[r²SCAN+rVV10] RuSi4P4 [P1]: net moment = 0.00 μB per atom
[r²SCAN+rVV10] CaSbS₂Br [Pnma, No. 62]: net moment = 0.00 μB per atom
[r2SCAN] NbSiP [P4/nmm, No. 129]: net moment = 0.00 μB per atom
[r2SCAN] Zr5NiSb3 [P63/mcm]: net moment = 0.00 μB per atom
[r²SCAN+rVV10] Sr₃YSbTe₃ [P4/mmm, No. 123]: net moment = 0.00 μB per atom
[PBEsol] Nb₂TcAl [Fm3̄m, No. 225]: net moment = 0.00 μB per atom
[r²SCAN+rVV10] TlTaBr₅Cl₃ [P1̄, No. 2]: net moment = 0.00 μB per atom
[r²SCAN+rVV10] Rb₂Pt₃S₄ [Fmmm, No. 69]: net moment = 0.00 μB per atom
[r²SCAN+rVV10] TiW₂NiB₃ [Cmcm, No. 63]: net moment = 0.00 μB per atom
[r2SCAN] Ba3SrTi3GeO12 [P21]: net moment = 0.00 μB per atom
[PBEsol] NaAl₅Ge [P4/nmm, No. 129]: net moment = 0.00 μB per atom
[rev-vdW-DF2] TiSeCl [Pmmn, No. 59]: net moment = 0.00 μB per atom